First-principles data

compound & symmetry & case & measured & theory & remark & result \\
\hline
zinc blende magnesium oxide & - & in the ZnO lattice & unstrained MgO (Fm-3m): bulk modulus = 162.8 GPa (single crystal, adiabatic, ultrasonic) & MACE-MPA-0 (machine-learned potential) & - & bulk modulus B 102 GPa \\
W3MoO12 & I4mm & +2% uniaxial strain along [110] & - & DFT (LDA) & doubtful: the gap is so narrow that the bands may be inverted & harmonic mean of the directional hole effective masses 1.654 m0 \\
Tl$_2$ClBr & P4/mmm & - & - & HSE06@PBE & - & computed minimum direct band gap 2.698 eV \\
W$_3$Mo & C2/m & atomic ordering with Immm symmetry & - & PW91 & - & DOS within ~0.4 eV of E$_F$ 0.530 states/eV per atom; relative energy E$_{rel}$ (reference: P2/m ordering) -2.324 meV/atom \\